Computed values

ordered Ta<sub>0.25</sub>Nb<sub>0.75</sub>N (P-6m2)
functional: DFT-r2SCAN
volume per atom: 10.8 Å³/atom

AlNaP<sub>2</sub>(001) surface (P2<sub>1</sub>2<sub>1</sub>2<sub>1</sub>)
functional: DFT-r2SCAN
specific surface energy: 0.30 J/m2

AlSiCN(11-20) surface (P3m1)
functional: DFT-r2SCAN
E<sub>vac</sub> − E<sub>VBM</sub>: 5.35 eV

Zn<sub>6</sub>CF<sub>16</sub> (I-43m)
functional: DFT-HSE06
calculated band gap: 6.82 eV

NiTiH<sub>3</sub> (Cmcm)
functional: DFT-r2SCAN
shear modulus μ: 71 GPa
tensile modulus: 186 GPa

PtBiSb (P213)
functional: DFT-r2SCAN
density ρ: 11.94 g/cc
formation energy with respect to competing phases: 12 meV per atom
atomisation energy per atom: 3.89 eV atom⁻¹
DOS at E<sub>F</sub>: 0.18 per eV per atom

Zr<sub>8</sub>C<sub>5</sub>O<sub>4</sub>(001) surface (Immm)
functional: DFT-r2SCAN
adsorption energy E<sub>ads</sub> of H at the r2SCAN level: -0.13 eV

Zr<sub>2</sub>Sc<sub>2</sub>CsN<sub>5</sub> (P2<sub>1</sub>/m)
functional: DFT-r2SCAN
formation energy: -1.70 eV atom⁻¹